Calculated properties

| Crystal | Symmetry | Functional | D_calc [g/cc] | ⟨dNN⟩ [Å] | Unit-cell edge length a [Å] | c-axis length [Å] | avg. NN distance at the Pb site (4 neighbors) [Å] |
|---|---|---|---|---|---|---|---|
| MgPbO2 | P4mm | rev-vdW-DF2 | 6.089 | 2.146 | 3.996 | 13.50 | 2.336 |